Crystal  Symmetry  Case  Functional  Result
sinoite (disilicon dinitride oxide)  -  (010) surface plane, 5.5 Å slab  GGA-PBEsol  surface energy 2.16 J/m2
monoclinic GaAl3As2P2  Pm, monoclinic  -  GW (G0W0@PBE)  computed band-gap energy 2.04 eV
rhombohedral SnSi4C5  R3m, rhombohedral  neutral C vacancy (site 5 of 5), vs. pure elements, 40 atoms/cell  GGA-PBEsol  ΔE_f 3.36 eV
ZrO2 (zirconium oxide)  -  (100)-oriented film, approximately 8 Å thick, with S on the outermost O sites  GGA-PBE  ionization energy 6.53 eV